orthorhombic BaSiO3, substitutional Lu on the Ba site, x_Lu = 12.5% by DFT-r2SCAN -> average distance from the dopant site to its 7 nearest neighbors 2.437 angstrom, volume change per atom -1.083 %
Sr2CuO3 (Immm), Re substituting for Sr, 1 in 10 by DFT-r2SCAN -> average distance from the dopant site to its 7 nearest neighbors 2.108 angstrom, volume change per atom 2.571 %
FeSbSe (P21/c, No. 14), substitutional Co on the Fe site, 1 of 12 replaced by DFT-r2SCAN (remark: doubtful: the cells may differ in a second way, such as a distortion that only some of them made, so their differences needn't come from the stated change) -> average distance from the dopant site to its 7 nearest neighbors 2.576 angstrom
Y2C3N6 (P-1, No. 2), substitutional Rh on the Y site, 1 of 6 replaced by DFT-r2SCAN (remark: doubtful: the result may have an error that comes from the set-up or the analysis) -> average distance from the dopant site to its 7 nearest neighbors 2.247 angstrom
CaCuF5 (P-1, No. 2), substitutional Na on the Ca site, 1 of 4 replaced by DFT-PBEsol (remark: not the ground state) -> average distance from the dopant site to its 7 nearest neighbors 2.383 angstrom
In2SnSe3 (P21/m), Cd substituting for In (7-fold site), 25% Cd by DFT-r2SCAN -> average distance from the dopant site to its 7 nearest neighbors 3.103 angstrom, volume change per atom -5.477 %